Computed values

Task: estimate the r2SCAN result for Hg2Nb2O7 (space group P41212, no. 92) (remark: without LO-TO splitting).
Answer: highest zone-center phonon frequency 879 cm⁻¹

Q: What does vdW-DF3-opt2 give for Sn2SeS (space group Pmc21, no. 26)?
A: The formation energy is -0.50 eV per atom.

Task: estimate the PBE with spin-orbit coupling result for HfO2 (space group Pca21).
Answer: spin splitting at the valence edge in PBE 1 meV, Rashba coefficient of the valence edge in PBE 0.08 eV Å, share of the valence edge's spins on one axis in PBE 94 %, spin splitting at the conduction edge in PBE 80 meV and valley splitting of the valence edge in PBE 0.000 meV

Task: estimate the vdW-DF-cx result for SrCu2O3 (space group Cmmm, no. 65).
Answer: density 5.56 g/cm³ and energy above competing phases 26 meV/atom

Task: estimate the PET-OMAD, harmonic (on a structure that the potential relaxed and DFT didn't) result for ZrCd (space group P4/mmm).
Answer: lowest optical phonon at Γ (negative if imaginary) by a learned potential 131 cm⁻¹, highest phonon at Γ without the LO shift by a learned potential 179 cm⁻¹, lowest phonon among the waves that double the cell (negative if imaginary) by a learned potential 70 cm⁻¹, most imaginary phonon (negative, or 0 if there is none) by a learned potential 0 cm⁻¹, top of the phonon spectrum by a learned potential 195 cm⁻¹ and mean phonon frequency by a learned potential 118 cm⁻¹

Q: What does PBEsol give for Pt2Ge (space group I4/mmm, no. 139)?
A: The logarithmic mean energy of the phonons that couple is 8.6 meV and the product of λ and the phonons' mean square energy is 46 meV².

Q: What does vdW-DF3-opt2 give for InOI (space group Pca21, no. 29)?
A: The formation energy is -1.05 eV per atom.

Q: What does r2SCAN+rVV10, averaged at 300 K give for HfOS (space group P213, no. 198)?
A: The mean hole mass is 1.26 mₑ.